Calculated properties

a 3-layer stack of BN in Ab Bc Ca stacking (sites lettered from the bottom, anions in capitals) was studied in HSE06 on r²SCAN+rVV10 geometries (remark: not checked against measurements), where its E_VBM(K) − E_vac (top side) equals -6.398 eV, its layer 1 contribution to the VBM (layers counted from the bottom) equals 100 %, its layer 2 contribution to the VBM (layers counted from the bottom) equals 0.00 %, its layer 3 contribution to the VBM (layers counted from the bottom) equals 0.00 %, its E_CBM(M) − E_vac (top side) equals -0.810 eV and its proportion of the conduction-band-edge state localised in layer 1 from the bottom equals 16 %.